Calculated properties

Q: What does r2SCAN+rVV10 give for tetragonal neodymium zinc selenide Nd5ZnSe4 (No. 87) (remark: 4f moments left out)?
A: The magnetization M is 0.0 μ_B/atom.

Task: estimate the r2SCAN result for rhombohedral AlSiTe (No. 166).
Answer: mass density 3.61 g/cm^3, energy relative to competing phases 1 meV/atom and cohesive energy (E_coh) 3.82 eV/atom